Crystal  Symmetry  Case  Theory  ⟨dNN⟩ [Å]  Minimum first-shell coordination distance d_min of Ca [Å]  Longest Ca bond length in the first coordination shell [Å]
Ca2CrO4  I4/mmm  +3% biaxial strain in the (001) plane, other dimensions held  PBE  2.041  2.302  2.302